Calculated properties

formula  case  theory  remark  log10[uptake rate on Cu(111) / uptake rate on SiO2] at 150 °C  log10[uptake rate on Cu(111) / uptake rate on SiO2] at 250 °C
bare Cu(111) surface relative to amorphous SiO2 with 4.1 OH nm⁻²  initial uptake of Si(NCO)4 with no inhibitor, 10 Pa precursor partial pressure  transition-state theory on r2SCAN+rVV10 (no better than guessing on published processes)  this method missed its lab check on sticking probabilities; first steps on ideal surfaces, not a film's selectivity; one patch of a glass that a learned potential made; the reference surface relaxed to a lower form; the slab has a lower form; this approach missed its lab check on selectivity; uptake on Cu(111) may be too high  -0.1  0.1